Simulation summary

rev-vdW-DF2 predicts that the reaction N2H4* → 2 NH2* on Mo(110) precovered with 1.1 PhEt per nm² (1.75 nm² cell, PhEt: ethylbenzene) (remark: this method missed its lab check on clean surfaces' barriers) has an E_a from the adsorbed reactant of 0.30 eV and a reverse barrier height, E_b,rev, from products at infinite separation on the surface of 3.04 eV.
RPBE//rev-vdW-DF2 predicts that the reaction RhCl(CO)* → RhCl* + CO* on Rh(111) precovered with 3.0 Cl per nm² (1.01 nm² cell) (remark: the saddle has no imaginary mode on a rigid slab) has an E_a from the adsorbed reactant of 0.84 eV, a reverse barrier height, E_b,rev, from products at infinite separation on the surface of 0.31 eV and a ΔE_a,app (covered − clean), with gas-phase reference states of 0.36 eV.